Simulation summary

B3LYP-D4/C-PCM predicts that the fourth transition state in the aqueous cleavage of the V-O bond of VO(OH)2-OVO(OH)2 (a cluster model of V2O5) by H2O2 (keeping its O-O bond) (3 further explicit waters, etchant at 1 mol/L, a path on which the metal first binds the new group; at this point: H transfer) has a V–O distance to the leaving group of 1.889 angstrom and a magnitude of the imaginary vibrational frequency of 642 1/cm.
ωB97X-D3(BJ) gives gaseous V(OH)⁺ (quartet, cation of: hydroxovanadium) a d(V–O) of 1.728 angstrom.
ωB97X-D3(BJ) predicts that gaseous VOF2 (name: difluorooxovanadium) has a d(V–O) of 1.552 angstrom, a V–F distance (center to ligand) of 1.756 angstrom, a F–V–F angle of 124 deg and a bond angle ∠(F–V–O) of 118 deg.
ωB97X-D3(BJ) gives gaseous V(O)H3 (name: trihydridooxovanadium) a d(V–O) of 1.532 angstrom, a V–H distance (center to ligand) of 1.625 angstrom, a H–V–H angle of 115 deg and a bond angle ∠(H–V–O) of 104 deg.
ωB97X-D3(BJ) gives the transition state of the gas-phase oxygen transfer VOCl3 + CO → VCl3 + CO2 (singlet path) (remark: spin-contaminated) a V···O separation in the bond undergoing cleavage of 1.67 angstrom, a V–O Mayer BO (bond being broken) of 1.40, a bond-forming C···O distance of 1.70 angstrom and a Mayer bond order of the forming C-O bond of 0.50.